| Compound | Symmetry | Functional | Result |
|---|---|---|---|
| ScHfSi2 | Amm2 | r2SCAN meta-GGA | unscreened Drude plasma energy 3.58 eV; smallest eigenvalue of the unscreened plasma frequency tensor 2.78 eV; lowest plasmon excitation energy 17.67 eV; solar absorptance of an opaque sample 49 %; light transmittance τv of a 10 nm layer 28 %; hyperbolic bandwidth 0.00 eV |
| rhombohedral La3Rh2Pt7 | R-3m, No. 166 | r2SCAN meta-GGA | unscreened Drude plasma energy 2.82 eV; smallest eigenvalue of the unscreened plasma frequency tensor 2.16 eV; −ε′/ε″ (633 nm) 0.21; solar absorptance of an opaque sample 38 %; light transmittance τv of a 10 nm layer 19 %; hyperbolic bandwidth 0.00 eV |